Simulation summary

PBEsol gives Ba2SrSnHf4O12 in No. 139 (remark: doubtful: it includes the strain energy of another functional's geometry) a mixing enthalpy with respect to P4/mmm BaSrHf2O6 and P4/mmm BaSnHf2O6 of -0.827 meV atom⁻¹.